First-principles data

Fe substituting for Hg in Cu2HgSiSe4 (space group Pmn21) (1 in 4) was studied in LDA (remark: doubtful: it includes the strain energy of another functional's geometry), where its substitutional energy equals 0.8 eV.
The neutral oxygen vacancy (3-fold site) in NbVO4 (space group #15) (simulation box of 24 atoms) was studied in r²SCAN, where its net μ_spin per cell equals 8 μ_B and its highest spin magnetic moment among all atomic sites equals 1.837 μ_B.
Ru substituting for Co (site 2 of 3) in Mn3Co4Pt (space group P-4m2) (1 in 16) was studied in r²SCAN (remark: doubtful: the cells may be in different spin or electronic states, so their differences needn't come from the stated change), where its near-Fermi-level density of states (DOS, window half-width ≈ 0.4 eV) equals 0.662 states/eV per atom, its spin polarisation in the vicinity of the Fermi level equals -18.93 % and its net μ_spin per cell equals 23.2 μ_B.
Within MACE-MPA-0 (machine-learned potential), a neutral Hf vacancy in HfNbMnCo (space group F-43m) (32-atom cell, from the pure elements) is found to have a formation energy of 3.2 eV.
an Ag2Pd(001) slab (space group #139) (thickness t = 5.9 Å) was studied in HSE06 (remark: doubtful: it includes the strain energy of another functional's geometry), where its surface energy σ equals 0.8 J/m2.
Within PET-MAD-S 1.6 (machine-learned potential), a Ga5AuTi6(001) slab (space group #71) (thickness t = 17.7 Å) is found to have a surface energy σ of 1.8 J/m2.
V substituting for Nb in NbMo2CrN4 (space group P3m1) (1 in 4) was studied in HSE06, where its near-Fermi-level density of states (DOS, window half-width ≈ 0.4 eV) equals 0.380 states/eV per atom.
Within PET-OMat-S (machine-learned potential), a substitutional gallium impurity at the indium site (next to 4 Au, 3 Sb and 3 Sn) in SnIn3Au4Sb4 (space group #8) (1-in-9 replacement) is found to have a substitutional energy of 0.1 eV.
Within MACE-MPA-0 (machine-learned potential), a substitutional sulfur impurity at the oxygen site (5-fold site) in Ru2Ba3KO9 (space group #164) (1-in-18 replacement) (remark: not the ground state) is found to have a substitutional energy of 1.9 eV.
The neutral zinc vacancy (site 3 of 5) in Zn5HgMg2S8 (space group #156) (simulation box of 64 atoms) was studied in vdW-DF (remark: doubtful: the moment doesn't fit the electron count, so bands are partly filled on this k-mesh), where its net μ_spin per cell equals 1.762 μ_B and its highest spin magnetic moment among all atomic sites equals 0.379 μ_B.
Within r²SCAN, ZnPdRhY (space group #216) is found to have a near-Fermi-level density of states (DOS, window half-width ≈ 0.2 eV) of 0.505 states/eV per atom and a mean magnitude of the group velocity on the Fermi surface of 4.413 10⁵ m/s.
a magnesium zirconate(0001) slab (space group #148) (thickness t = 9.4 Å) was studied in r²SCAN, where its surface energy σ equals 1.3 J/m2.